Simulation summary

crystal  symmetry  system  functional  mean distance from Al to its 12 nearest neighbours [Å]
Li2Al3Ag3  Pmmm  1 + 1 superlattice  DFT-r2SCAN  2.849